DFT results

* 4H-SiC in P63mc, S on C's site next to a vacancy of Si, on the hexagonal site of Si and the quasi-cubic site of C, net spin 1 μB at charge +1 and 2 μB at charge 0: HSE06 (remark: the spin is unsure; may be a broken-symmetry spin state; such values missed their lab check) relaxation energy in charge state +1, from the equilibrium geometry of charge state 0 0.37 eV, S (q = +1, from the q = 0 geometry) 5.8, effective mode energy in charge state +1, one-dimensional +1/0 configuration coordinate 56 meV, relaxation energy in charge state 0, from the equilibrium geometry of charge state +1 0.29 eV, S (q = 0, from the q = +1 geometry) 4.6, effective mode energy in charge state 0, one-dimensional +1/0 configuration coordinate 52 meV
* aqueous [TaO(C6H8N3O2)(OH)2], distorted octahedral, singlet, ligand bound by 1 amine N, 1 carboxyl O and 1 ring N, protonated at ring N; ligand, in any protonation state: L-histidinate: B3LYP-D4/C-PCM with no outer waters Ta–O(carboxyl) distance 2.107 Å, Ta–N(amine) bond length 2.296 Å, Ta–N_ring bond distance 2.438 Å, tantalum–oxo bond distance 1.774 Å, minimum tantalum–oxygen bond length to an OH ligand 1.948 Å, longest Ta–OH bond length 1.956 Å
* α-cristobalite SiO2(101) with 4.9 single silanols per nm², band of the Hf-O stretch of OH bonded to Hf (the 3rd highest in wavenumber of 3 such; 2 modes per cell) at the reacting site after the step O-HfCl(OH)2* + H2O → O-Hf(OH)3* + HCl (earlier: HfCl4 binds at O-H and loses Cl as HCl, then H2O replaces the grafted group's Cl with OH, releasing HCl (twice)), 1.6 nm² cell: PBEsol (remark: the product may have lower forms) average length of the stretching bonds 2.029 Å
* beta-Si3N4 in P6_3/m, interstitial Ag, charge 0, spin 1/2, about C3h symmetry, nucleus: Si with 4 N at 1.72 to 1.77 Å, 2.71 Å from the atom with the most spin, mean of 3 alike: DD-PBE0 on HSE06 geometries ∫(ρ↑ − ρ↓) dV over the atom's Voronoi cell 0.016 electrons
* CH3NH(a) → CH2NH(a) + H(a) on the Al-terminated (100) face of NiAl: optB88-vdW//rev-vdW-DF2 (remark: not checked against measurements) surface reaction energy ΔE, each adsorbate in its own cell -0.22 eV
* Si(110), with one H on each top Si atom, etch step H2O2(g) → H2O (near the surface, with no covalent bond to it) + O (on the site's own Si and its neighbour Si), with the surface's Si-Si (the named bond) parted (the first reaction of H2O2 near the Si-Si chain bond of (*Si)(*SiH)Si(OH)2; once the site has reacted with 1 H2O), 1.25 nm² cell: HSE06-D3(BJ)//r2SCAN+rVV10 with a ωB97M-V cluster correction (remark: not checked against measurements) pre-reaction adsorption energy (negative = favorable) -0.52 eV, relative energy of the product (separated reactants = 0) -5.72 eV
* amorphous Ga-Zn oxide (Ga:Zn = 2:1), Ga atom (bonded to 5 O; 3.29 Å from the defect) at an O vacancy holding two H (charge +2; as one H on metal and a hydroxyl; the missing O was bonded to 2 Ga and 1 Zn; nearest metals Ga at 1.7 Å, Zn at 2.0 Å, Ga at 2.5 Å, Zn at 2.9 Å and Ga at 3.1 Å): HSE06 on r2SCAN geometries (remark: such values missed their lab check; a learned potential made the glass; includes a lasting rearrangement of the glass) ⁷¹Ga quadrupolar coupling constant C_Q 16.4 MHz
* an O vacancy near the interface of orthorhombic Hf0.5Zr0.5O2(100) on amorphous Al2O3, 3.9 Å into the amorphous Al2O3 from interface 2, at a site bonded to 3 Al: TASK (remark: one site in one model; shallow levels aren't counted; a nearby site is lower; a lower state of another sort isn't counted; includes a wider rearrangement of the stack; a lower structure may be missing) equilibrium defect charge state for E_F at the orthorhombic Hf0.5Zr0.5O2 VBM 2 e, q_stable at E_F = E_CBM of orthorhombic Hf0.5Zr0.5O2 0.00 e
* HfSiO4 with an amorphous structure, reaction Hf-O + CH3OH → Hf-OCH3 + H-O of one molecule with one Hf-O bond, at one 1.87 Å bond picked for a low product, with the attacked Hf bonded to 6 O, and the leaving O to 2 Hf at an angle of 149° to the bond: r2SCAN+rVV10 (remark: this method missed its lab check on reaction energies; a learned potential made the glass; other bonds change too; the search is unsure in glasses with a metal; the attacked bond doesn't fully break) energy change on reaction, starting from the free gas and the gas-free glass (negative when favoured) -1.50 eV
* bare wurtzite ZnO(10-10), C atom (in C2H5S; bonded to 2 H, C and S) of reacted EtSH (split into C2H5S (on Zn) and H (on O)), coverage 0.75 per nm²: PBEsol ΔSCF on r2SCAN+rVV10 geometries (remark: not checked against measurements; other products may be lower) C 1s core-level shift vs. C bonded to 2 H, C and S in gas-phase EtSH -1.28 eV
* a-HfO2 with 6.7 OH/nm², reaction O-H* + Ta(NtBu)(NEt2)3 → O-Ta(NtBu)(NEt2)2* + HNEt2 (first ligand exchange), 1.19 nm² cell: RPBE//r2SCAN+rVV10 (remark: not checked against measurements; one patch of a glass that a learned potential made; other bonds change too) overall reaction energy, from separated reactants to separated products -0.82 eV, reaction energy from separated reactants to adsorbed products, before desorption 0.45 eV, energy required to desorb the gaseous product -1.27 eV
* amorphous oxide of In and Ga in the atomic ratio 1:1, Ga atom (bonded to 5 O; 3.04 Å from the defect) at an O vacancy with one H 2.1 Å away (charge -1; as H on metal; the missing O was bonded to 2 In and 1 Ga; the metals nearest to the vacant site are Ga at 1.6 Å, In at 2.0 Å, In at 2.2 Å, In at 3.7 Å and Ga at 3.7 Å): HSE06 on r2SCAN geometries (remark: such values missed their lab check; a learned potential made the glass; it may ionize in a larger cell; metals trap two of the electrons, and in HSE06 such forms are almost never as stable as charge +1; the sign means little, as η is near 1) ⁷¹Ga quadrupolar coupling constant C_Q 10.0 MHz
* dmap release from adsorbed Al(dmap)I2, Al(dmap)I2* → AlI2* + dmap*, on Al-terminated Ni2Al3(10-11), dmap: 1-dimethylamino-2-propoxide: harmonic transition-state theory on optB88-vdW//rev-vdW-DF2 (remark: the same calculation in rev-vdW-DF2 missed its lab check on barriers; the barrier may be far too high, as the path may not begin at the reactant's lowest pose; DFT didn't follow the whole path; further bonds break past the saddle) log10 of the forward rate constant in s⁻¹ at 200 °C 6.3, log10 of the forward rate constant in s⁻¹ at 300 °C 7.6, log10 of the forward rate constant in s⁻¹ at 400 °C 8.5, log10 of the reverse rate constant in s⁻¹ at 300 °C, per site at unit coverages 4.3, log10 γ at 300 °C, γ = reaction probability per gas-surface collision 0.0
* amorphous indium gallium zinc oxide with an atomic ratio of In:Ga:Zn = 2:1:2, O atom (bonded to 1 In and 2 Zn; 1.64 Å from the defect) at interstitial H (charge +1; as a hydroxyl; nearest metals Zn at 2.5 Å, In at 2.6 Å, In at 2.7 Å, Zn at 2.9 Å and In at 3.1 Å): LAK on r2SCAN geometries (remark: such values missed their lab check; a learned potential made the glass) ¹⁷O QCC (C_Q) -2.72 MHz
* cyclo[CCHCH2CH2CHCHCH2CH]* → cyclo[CCH2CH2CHCCHCH2CH]* + H* on Pt(111): harmonic transition-state theory on r2SCAN+rVV10//rev-vdW-DF2 (remark: the same calculation in rev-vdW-DF2 missed its lab check on barriers) log10 of the forward rate constant in s⁻¹ at 200 °C 9.2, log10 of the forward rate constant in s⁻¹ at 300 °C 9.8, log10 of the forward rate constant in s⁻¹ at 400 °C 10.2, log10 of the reverse rate constant in s⁻¹ at 300 °C, per site at unit coverages 5.6
* amorphous indium gallium zinc oxide with an atomic ratio of In:Ga:Zn = 2:3:1, O atom (bonded to 1 In and 2 Ga; 2.66 Å from the defect) at an O vacancy (charge +2; the missing O was bonded to 2 In and 1 Ga; nearest metals In at 2.1 Å, In at 2.4 Å, Ga at 2.8 Å, Ga at 3.1 Å and Zn at 3.3 Å): r2SCAN (remark: such values missed their lab check; a learned potential made the glass; includes a lasting rearrangement of the glass) ¹⁷O QCC (C_Q) 4.83 MHz, quadrupole asymmetry parameter η 0.44